Calculated properties

## TiMnCoSn (F-43m), under biaxial strain of -1.5% in the (001) plane
HISS results
remark: without LO-TO splitting
highest Γ-point phonon frequency: 319 1/cm

## Mo4C3 (Cmmm)
PET-MAD-S 1.6 (machine-learned potential) results
remark: without LO-TO splitting
highest Γ-point phonon frequency: 707 1/cm

## GaGeIO6 (P312)
SevenNet-l3i5 (machine-learned potential) results
remark: without LO-TO splitting
highest Γ-point phonon frequency: 616 1/cm

## Ta2Ti2CN (P-3m1)
HSE results
remark: without LO-TO splitting
highest Γ-point phonon frequency: 697 1/cm

## Ga3AlAs2Sb2 (P3m1)
GGA-PBEsol results
remark: without LO-TO splitting
highest Γ-point phonon frequency: 345 1/cm

## NaCdIrH6 (F-43m), at 5 GPa
GGA-PBEsol results
remark: without LO-TO splitting
highest Γ-point phonon frequency: 2110 1/cm

## Ru5Ag3 (Amm2)
GGA-PBEsol results
remark: without LO-TO splitting
highest Γ-point phonon frequency: 242 1/cm

## AuIn2 (Fm-3m), +0.8% uniaxial strain along [111]
r²SCAN results
remark: without LO-TO splitting
highest Γ-point phonon frequency: 118 1/cm